Rh₅ZnIn₄ intermetallic [P4/mmm] by r2SCAN meta-GGA => mean Bader charge (Rh) -0.65 e, mean Bader charge (Zn) 0.45 e, mean Bader charge (In) 0.70 e
strontium indium sulfide SrIn₄S₇ [Pmmn] by r2SCAN+rVV10 => mean Bader charge (Sr) 1.63 e, mean Bader charge (In) 1.37 e, mean Bader charge (S) -1.02 e
CaHfNi₂ intermetallic [P4/mmm] by r2SCAN meta-GGA => mean Bader charge (Ca) 1.26 e, mean Bader charge (Hf) 1.43 e, mean Bader charge (Ni) -1.35 e
Co₃Al intermetallic [Fm-3m] by r2SCAN meta-GGA => mean Bader charge (Co) -0.64 e, mean Bader charge (Al) 1.93 e
cesium rubidium neptunium sulfide CsRb₂Np₃S₈ [R3m] by r2SCAN+rVV10 => mean Bader charge (Cs) 0.82 e, mean Bader charge (Rb) 0.83 e, mean Bader charge (Np) 2.06 e, mean Bader charge (S) -1.08 e
CaTi₂Rh₂ intermetallic [I4/mmm] by r2SCAN meta-GGA => mean Bader charge (Ca) 1.38 e, mean Bader charge (Ti) 1.25 e, mean Bader charge (Rh) -1.94 e
Ba4MgAu3 [Pmm2] by r2SCAN meta-GGA => mean Bader charge (Ba) 1.11 e, mean Bader charge (Mg) 0.14 e, mean Bader charge (Au) -1.52 e
Cs₄AsF [C2/c] by r2SCAN+rVV10 => mean Bader charge (Cs) 0.68 e, mean Bader charge (As) -1.82 e, mean Bader charge (F) -0.90 e